First-principles data

Task: estimate the SevenNet-l3i5 (machine-learned potential) result for intermetallic MgPtPdAl in F-43m.
Answer: average volume per atom 15.2 Å³ per atom

Q: What does DFT-r2SCAN give for Mg3BAsO3 in P63/mmc?
A: The average volume per atom is 13.5 Å³ per atom.

Q: What does DFT-r2SCAN give for calcium tin selenide (CaSnSe2) in P4/mmm?
A: The average volume per atom is 26.9 Å³ per atom.

Q: What does DFT-r2SCAN give for Co3NiGeSi3 in R3?
A: The average volume per atom is 11.0 Å³ per atom.